Calculated properties

## layered hexagonal (held flat) ZnO with uncompensated vacancies on 6.25% of the O sites, stress-free, Zn48O45 cell
HSE06 on r²SCAN+rVV10 geometries results
remark: this method missed its lab check
calculated bandgap energy (counting any defect levels): 2.60 eV

## InGaZnO4 (space group No. 10), Sn dopant on an In site adjacent to the Zn vacancy (SnIn–VZn), row-ordered Ga/Zn, charge state -1, at the In site coordinated by 6 O (2.17–2.23 Å)
DFT-r2SCAN results
Bader charge of one O atom 1.0 Å from the defect center: -1.22 e
Bader charge of one O atom 2.2 Å from the defect center: -1.27 e
mean Bader charge per atom for 2 O atoms lying 2.5 Å from the defect center: -1.30 e
Bader charge of one In atom 2.9 Å from the defect center: 1.93 e
Bader charge of one Zn atom 2.9 Å from the defect center: 1.33 e
Bader charge of one O atom 3.0 Å from the defect center: -1.29 e

## HF adsorbed on GaN(0001), with NH2 on three in four of the top Ga atoms and NH3 on the rest, coverage 0.95 per nm², intact
rev-vdW-DF2//r²SCAN+rVV10 results
remark: not checked against measurements; the slab has an unscreened polarization field; at best metastable, as a reacted form is lower in r2SCAN+rVV10
E_slab+ads − E_slab − E_ads,free: -0.45 eV

## Heusler Ni2ScAl, r²SCAN geometry
HSE06 + Boltzmann transport with a constant mean free path results
remark: the same calculation in r2SCAN missed its lab check
ordinary Hall coefficient for ωcτ ≪ 1 at 295 K (RH < 0 for electrons): 1.42 ×10⁻¹⁰ m³/C

## alpha-Al2O3 (space group R-3c), Si on Al's site, charge +1, C3 symmetry, atom: the defect's Si, with 6 O as neighbours
RPBE at r²SCAN's lattice results
Einstein frequency along the stiffest axis (all other atoms fixed): 524 cm-1

## fifth transition state in the aqueous cleavage of the Si-O bond of Si(NH2)2(OH)-OSiH3 (a cluster model of silicon oxynitride) by HF, 3 further explicit waters, etchant at 1 mol/L, associative path; at this point: Si-O breaks
ωB97M-V/SMD//B3LYP-D4 results
Si-O Wiberg bond order (bond to the leaving group): 0.08
net atomic charge of the silicon centre from intrinsic atomic orbitals: 1.90 e
leaving-oxygen IAO charge: -1.05 e

## conversion of adsorbed CH3CH(CH3)NC(CH3)O and adsorbed oxygen into adsorbed CH3CH(CH2)NC(CH3)O and adsorbed OH on Co(0001)
RPBE//rev-vdW-DF2 results
activation energy Ea (reference: reactants adsorbed separately): 1.69 eV

## TaHCl2⁺ formation from gas-phase TaH2Cl2 (e⁻ + TaH2Cl2 → TaHCl2⁺ + H + 2e⁻)
ωB97M-V//ωB97X-D3(BJ) results
remark: not checked against measurements
minimum energy thermochemically required for the reaction at 0 K: 10.84 eV

## H interstitial in 2:1:3 (In:Ga:Zn) amorphous In-Ga-Zn oxide, S5 (162-atom structural model)
DFT-HSE06 results
remark: a learned potential made the glass; not checked against measurements; the RPA puts such levels lower in energy
+1/-1 charge-state transition level measured downward from the CBM (each charge at its preferred site, non-hydride configurations excluded at -1): -0.96 eV
+1/-1 transition level depth below the conduction band edge, from the global-minimum site of each charge state: -0.86 eV

## bare CoSi2(111), ending in a Si-Co-Si trilayer, Al atom (in CH3Al; bonded to C, and to 3 Si and 3 Co of the surface) of reacted AlMe3 (split into CH3Al (on Co and Si) and 2 × CH3 (on Si)), coverage 0.91 per nm²
RPBE ΔSCF on r²SCAN+rVV10 geometries results
remark: not checked against measurements; other products may be lower
core-level Al 2p3/2 binding-energy shift (relative to Al bonded to 3 C in gaseous AlMe3, after adding the adsorbate-free surface's work function): -1.57 eV

## the gas-phase dissociation ReF2⁻ → ReF⁻ + F
ωB97M-V//ωB97X-D3(BJ) results
remark: not checked against measurements
dissociation energy (T = 0 K): 6.06 eV

## a-In-Ga-O (In:Ga = 1:1) containing an H_i defect, mean of the values at the individual sites
DFT-r2SCAN results
remark: a learned potential made the glass; not checked against measurements
minimum single-hop proton migration barrier to another O, q = +1: 0.70 eV

## wurtzite-type GaN with zinc substituted on 8.33% and titanium on 8.33% of the cation sites, unstressed, one Ga40Zn4Ti4N48 SQS, uniform polarity inversion across the flat-layer hexagonal state
DFT-PBEsol results
remark: the same calculation in r2SCAN+rVV10 missed its lab check; real films switch at far lower fields
intrinsic switching field from the maximum slope of the energy path, forward: 31.2 MV/cm
intrinsic switching field from the maximum slope of the energy path, backward: 30.1 MV/cm

## beta-Si3N4, Ti dopant on a Si site adjacent to interstitial H (Ti_Si–H_i), charge -2, spin 1/2, about Cs symmetry, nucleus: Si with 4 N at 1.69 to 1.76 Å, 3.28 Å from the atom with the most spin, mean of 2 alike
PBEsol on HSE06 geometries results
remark: the isotropic part lacks core polarization
²⁹Si isotropic hyperfine coupling constant: -42.3 MHz
²⁹Si anisotropic HFCC A_aniso (A∥ = A_iso + 2A_aniso): -1.06 MHz

## clean ruthenium (0001) surface, reaction Ti(NMe2)4 → C8H23N4Ti* + H* (by C-H scission; Ti(NMe2)4 = tetrakis(dimethylamido)titanium), 10 Pa gas pressure, 1.01 nm² cell
transition-state theory on r²SCAN+rVV10 results
remark: this method missed its lab check on sticking probabilities; crowded by its periodic images
Arrhenius activation energy of the reaction from the adsorbed state at 250 °C: 0.29 eV
log10(A / s⁻¹) for the reaction from the adsorbed state at 250 °C: 13.1
log k (base 10, k in s⁻¹) for the surface reaction from the adsorbed state at 250 °C: 10.3
log10 of the reverse rate constant in s⁻¹ at 250 °C: 3.4
decadic logarithm of the reaction probability per incident molecule at 250 °C: 0.0

## RhSi(201) surface (space group No. 62), outer planes as cut: Si/Si/Rh/RhSi at depths of 0.0/0.4/0.7/1.0 Å, axes: 5.6 × 3.1 × 6.4 Å
optB88-vdW//rev-vdW-DF2 results
remark: not checked against measurements
electron work function: 5.07 eV